Simulation summary

## In2Al3N4Sb (No. 44)
PET-OMat-S (machine-learned potential) results
K_0: 110 GPa